Calculated properties

When the reaction C5H7O2* + H2O → Hacac + OH* at a full inhibitor layer of acetylacetone (enol) (bound by Hacac → C5H7O2* + ½ H2; 3.3 per nm²) on clean (110) surface of molybdenum (supercell area 1.54 nm², p_gas = 10 Pa) is calculated with transition-state theory on r2SCAN+rVV10 (remark: this method missed its lab check on layers' densities and losses; the reference surface relaxed to a lower form; with estimated vibrations), the Arrhenius activation energy for desorption of the gaseous product at 250 °C is 1.72 eV, the log10 of the pre-exponential factor for product desorption in s⁻¹ at 250 °C is 20.8 and the decadic logarithm of the rate constant for release of the gaseous product from the surface in s⁻¹ at 250 °C is 4.2. When interstitial calcium (Ca_{i}) in diamond cubic elemental silicon (charge +1, spin 1/2, about C3v symmetry, nucleus: Ca with 10 Si at 2.55 to 2.83 Å, part of the defect and with the most spin) is calculated with HSE06 (remark: probably depends on the cell's size; the isotropic part lacks core polarization), the principal ⁴³Ca hyperfine value (smallest in size) is 0.16 MHz, the principal ⁴³Ca hyperfine value (middle in size) is 0.16 MHz and the principal ⁴³Ca hyperfine value (largest in size) is -0.98 MHz.